crystal, symmetry, functional, elastic Debye temperature [K]
monoclinic Ag4Ni5, C2/m, PET-OMat-S (machine-learned potential), 266.4
orthorhombic Cu3Pd3Au6In4, Fmmm, PET-OMAD-S (machine-learned potential), 179.4
trigonal TiNbMn4, P-3m1, DFT-PBEsol, 424.2
hexagonal SrPtGa, P-6m2, DFT-PBEsol, 178.7